## GeSi2O6 [C2], Ga at the Ge position (Ga_Ge), substituted fraction x = 1/4
MACE-MPA-0 (machine-learned potential) results
substitution energy: 0.9 eV